Calculated properties

When a Fd-3m HfMo2(110)/C2/m Zn2V2O7(021) junction is calculated with r2SCAN+rVV10, the shortest distance across is 2.03 Å and the interface dipole is -1.71 eV.
We ran r2SCAN+rVV10 with HSE06 band edges on R3m InSe(0001)/P212121 Rb2S5(001) and found that its valence offset (film less substrate) is -0.30 eV and its conduction offset (film less substrate) is -1.93 eV.
We ran r2SCAN on Zn_Al, Zn_Ga or Zn_In at the In0.5Al0.5As/In0.5Ga0.5As(001) interface (impurity sheet density 1.44×10¹⁴ cm⁻²) and found that its energy relative to the main interface site (in place of In, in the interior of In0.5Ga0.5As) is 0.01 eV, its energy relative to the main interface site (in place of Ga, in the interior of In0.5Ga0.5As) is -0.03 eV, its energy relative to the main interface site (in place of Ga, in the eighth atomic layer of In0.5Ga0.5As) is -0.03 eV, its energy relative to the main interface site (in place of In, in the fourth atomic layer of In0.5Ga0.5As) is 0.04 eV, its energy relative to the main interface site (in place of Ga, in the fourth atomic layer of In0.5Ga0.5As) is 0.00 eV and its energy relative to the main interface site (in place of In, in the second atomic layer of In0.5Ga0.5As) is 0.08 eV.
When Imm2 Cu2SnTe3(010) on Ia-3 Mg3P2(110) is calculated with r2SCAN+rVV10, the shortest distance across is 2.24 Å and the interface dipole is 0.16 eV.
When TiSi on Si(001), with segregated Bi is calculated with r2SCAN with HSE06 band edges (remark: this method failed its lab check), the electron barrier is 0.36 eV and the hole barrier is 0.76 eV.
We ran r2SCAN on NiSi(100)/Si(111) contact with Sb dopant atoms on interfacial Si sites (impurity sheet density 0.65×10¹⁴ cm⁻²) (remark: the contact is strongly strained; the reference site may not be converged; an idealized interface; this method failed its lab check) and found that its segregation energy (from the interior of Si) is -0.53 eV and its segregation energy (from the interior of NiSi) is -0.87 eV.
We ran r2SCAN+rVV10 with HSE06 band edges on WSTe/MoSe2 bilayer and found that its electron barrier from the lower sheet into the upper is 0.776 eV.
When Td-WTe2/single-layer WS2 is calculated with r2SCAN+rVV10, the unrelaxed work of separation is 0.268 J/m², the spacing is 3.453 Å, the work function of the contact is 4.607 eV and the change of vacuum level on adding the sheet is 0.079 eV.
When R-3m RbDyO2(0001) on P42/mnm TiO2(100) is calculated with r2SCAN+rVV10, the work of separation is 0.48 J/m², the shortest distance across is 2.98 Å and the interface dipole is -3.88 eV.
When Au3Zn on GaN(0001) is calculated with r2SCAN, the interface energy is 1.30 J/m².
When a Pm-3m ZrRu(100)/R-3c Ga2O3(01-12) junction is calculated with r2SCAN+rVV10 (remark: this method failed a lab check: work of separation), the work of separation is 3.14 J/m².
We ran HSE06 with spin–orbit coupling on Al0.3125Ga0.6875N/GaN on Mg0.0625Zn0.9375O(0001) and found that its electron barrier from the first layer into the second is -0.337 eV, its theoretical first layer's gap is 3.548 eV and its theoretical second layer's gap is 3.029 eV.
When Bi(0001) on polar orthorhombic hafnia-structured ZrO2(100) is calculated with r2SCAN+rVV10, the spacing is 2.37 Å.
We ran r2SCAN on Sm on AlGaN2(10-10) and found that its interface energy is -1.75 J/m².
We ran r2SCAN+rVV10 on P4/nmm Ta2Se(001) on Fm-3m HoN(100) (remark: this method failed a lab check: work of separation) and found that its work of separation is 0.63 J/m².
When Ta(110) on MoSi2(001) is calculated with r2SCAN+rVV10 (remark: this method failed its lab check), the work of separation is 4.57 J/m², the work of adhesion (at most twice the metal's surface energy) is 4.57 J/m² and the contact angle is 53 degrees.
When BiMo on amorphous Al2O3 is calculated with r2SCAN (remark: a learned potential made the glass), the work function of the parted electrode is 4.023 eV and the unrelaxed work of separation is 0.166 J/m².
We ran r2SCAN+rVV10 with HSE06 band edges on Ni(111) on CdF2(111) and found that its electron barrier is 0.49 eV.
When a crystalline Ir3Pt/amorphous HfSiO4 gate stack is calculated with r2SCAN (remark: a learned potential made the glass), the work function of the parted electrode is 5.591 eV and the unrelaxed work of separation is 0.965 J/m².
We ran r2SCAN+rVV10 on P6422 TaSi2(10-10) on Pm-3m ScAl3(110) and found that its work of separation is 2.99 J/m², its shortest distance across is 2.44 Å and its contact potential is 0.20 eV.
When NiSi on AlAs(110) is calculated with r2SCAN, the interface energy is 1.34 J/m².
We ran HSE06 with spin–orbit coupling on Al0.1875Ga0.8125N/Al0.3125Ga0.6875N on GaN(0001) (remark: this method failed a lab check: barrier for holes) and found that its hole barrier from the first layer into the second is 0.082 eV.
When H_i at the Si/Si0.75Ge0.25(001) heterointerface (impurity sheet density 0.83×10¹⁴ cm⁻²) is calculated with r2SCAN (remark: the alloy is an ordered stand-in), the segregation energy (from the interior of Si0.75Ge0.25) is -0.05 eV and the segregation energy (from the interior of Si) is 0.00 eV.
We ran r2SCAN+rVV10 on a Pbca ZnSb(010)/P-43m Cu3TaTe4(110) junction and found that its work of separation is 0.71 J/m², its shortest distance across is 2.49 Å and its interface dipole is 0.33 eV.
We ran r2SCAN with HSE06 band edges on a crystalline Be/amorphous ZrO2 gate stack, interfacial oxygen 4.5 nm⁻² (remark: a learned potential made the glass; doubtful) and found that its hole barrier is 4.121 eV.
When P6/mmm MgB2(10-11)/Pnma YScO3(100) is calculated with r2SCAN+rVV10 with HSE06 band edges (remark: this method failed a lab check: a barrier's change between two metals on one substrate), the electron barrier is 2.22 eV and the hole barrier is 4.08 eV.
We ran r2SCAN+rVV10 with HSE06 band edges on P-3m1 Ge2Sb2Te5(0001) on Cmcm NaAlF4(010) and found that its valence offset (film less substrate) is 5.30 eV and its conduction offset (film less substrate) is -3.66 eV.
We ran r2SCAN+rVV10 on Cm ScAl3N4(010) [wurtzite (11-20)] on P-4m2 Ga2AsP(100) [zincblende (110)] and found that its work of separation is 1.28 J/m², its shortest distance across is 1.76 Å and its interface dipole is -1.14 eV.
When an I4/mcm W5Si3(100)/Pna21 CdP2(010) junction is calculated with r2SCAN+rVV10, the shortest distance across is 2.44 Å and the interface dipole is 0.82 eV.
When the junction between β-AlGaO3 and β-Ga0.75Al1.25O3 on a (010) β-Ga2O3 substrate is calculated with a dielectric-dependent hybrid with spin–orbit coupling (remark: this method failed a lab check: barrier for holes), the hole barrier from the first layer into the second is 0.065 eV.
When a Pm-3n Mo3Ge(110)/F-43m InP(110) junction is calculated with r2SCAN+rVV10 (remark: this method failed a lab check: work of separation), the work of separation is 3.27 J/m².
We ran r2SCAN+rVV10 on a F-43m GaP(110)/Pbca HfO2(010) junction and found that its work of separation is 1.52 J/m², its shortest distance across is 1.92 Å and its interface dipole is 0.50 eV.